DFT results

With ωB97M-V//ωB97X-D3(BJ), we obtain for the gas-phase ion-pair formation e⁻ + AsMe2(OiPr) → AsMe(OiPr)⁺ + CH3⁻ + e⁻ (remark: not checked against measurements) a thermochemical threshold energy at 0 K of 9.73 eV.
Calculations on the N_{O}–Al_{La} pair in hexagonal La2O3 (Q = -1, O site with 4 nearest neighbours, C1 (near-Cs) symmetry) with RPBE at r²SCAN's lattice yield a bond length N-Al (at the defect) of 1.869 Å and a mean distance from Al to 3 O neighbours (for the defect's Al) of 1.841 Å.
Calculations on the hcp Ti (31-44) twin boundary with r2SCAN (remark: this method missed its lab check) yield a grain boundary energy of 0.816 J/m² and an excess volume per area of 0.07 Å.
Calculations on a Zn atom (bonded to 4 O; 2.11 Å from the defect) at an O vacancy (charge +2; the missing O was bonded to 2 Ga and 1 Zn; nearest metals Ga at 2.0 Å, Ga at 2.1 Å, Zn at 2.1 Å, Ga at 2.2 Å and Ga at 3.2 Å) in Ga-Zn-O in the amorphous phase (Ga:Zn at. ratio 1:1) with LAK on r²SCAN geometries (remark: such values missed their lab check; a learned potential made the glass; includes a lasting rearrangement of the glass) yield a quadrupole coupling C_Q of ⁶⁷Zn of -27.5 MHz.